HSE06 gives a Ga dangling bond (backed by two As and one O) with added SH near the interface of Al2O3 on cation-terminated In0.5Ga0.5As(001) (depth 0.4 Å in In0.5Ga0.5As from interface 1, upper cation-terminated In0.5Ga0.5As(001)/Al2O3 interface) (remark: one site in one model; the site was built around H, so may be tight; a lower structure may be missing; not checked against measurements) an E_bind (>0 = bound) relative to free SH•, charge 0 before and after of 2.98 eV, a SH dissociation energy to the free SH radical, Fermi level at the valence-band edge of In0.5Ga0.5As of 2.13 eV, an Eb (>0 bound, free SH radical reference) at midgap EF of In0.5Ga0.5As of 2.39 eV and a SH dissociation energy to the free SH radical, Fermi level at the conduction-band edge of In0.5Ga0.5As of 2.65 eV.